DFT results

PET-OMat-S (machine-learned potential) predicts that Ba2CuHgO4 (space group P4/mmm, No. 123) has a volume of 19.0 Å³/atom.
PBE predicts that Ca2Ge2MgPb (space group P-4m2, No. 115) (+2.4% biaxial strain in the (110) plane) has a volume of 30.0 Å³/atom.